First-principles data

Au3In2Bi (Cmcm, no. 63), (0 1 0) surface plane, 7.7 Å thick layer; DFT (LDA) (remark: doubtful: it includes the strain energy of another functional's geometry); surface energy 0.9 J/m2
PdSn2 (Fm-3m, no. 225), neutral O(i), Pd-rich limit, 24-atom supercell; DFT (r2SCAN); formation energy -0.4 eV
TeSe5 (C2); DFT (PBEsol); lattice constant a 12.62 Å; lattice constant b 4.054 Å; lattice constant c 7.077 Å; density 5.748 g/cm³; mean distance to the nearest neighbour 2.488 Å; β of the conventional cell 123.5 °
Hf4Zr3C7 (R-3m, no. 166), neutral Zr(Hf) (site 1 of 2), 42-atom cell, μi = μi(pure element); DFT (PBEsol); formation energy 0.1 eV
Cs2KTiF6 (Fm-3m, no. 225); DFT (r2SCAN); density of states within about 0.4 eV of the Fermi level 0.302 states/eV per atom; spin polarisation near the Fermi level 99.98 %; largest spin moment on one atom 0.901 μB
La2YScO6 (P21/c); DFT (PBEsol); formation energy -3.6 eV/atom
D022 VPt3; DFT (LDA); density of states within about 0.2 eV of the Fermi level 1.043 states/eV per atom; mean Fermi velocity 2.859 10⁵ m/s; largest spin moment on one atom 0.092 μB; vs observed: VPt3 (phase not stated): ordered moment 1 μB (for V, 1.7 K, atomically ordered)
PbFe2SnO6 (Pmn2_1, no. 31), (1 1 0) surface plane, 8.9 Å thick layer; DFT (PBEsol) (remark: not the ground state); surface energy 0.7 J/m2